GaSb (space group F-43m), under a constant hydrostatic pressure of 4 GPa, in tension along [100], other stresses relaxed, stress and strain counted from the hydrostatic state | r2SCAN | length of the most stretched Ga–Sb bond at 12.5% tensile strain: 2.656 Å | length of the most stretched Ga–Sb bond at 15% tensile strain: 2.672 Å | length of the most stretched Ga–Sb bond at 17.5% tensile strain: 2.688 Å | length of the most stretched Ga–Sb bond at 20% tensile strain: 2.705 Å | length of the most stretched Ga–Sb bond at 22.5% tensile strain: 2.720 Å | length of the most stretched Ga–Sb bond at 25% tensile strain: 2.736 Å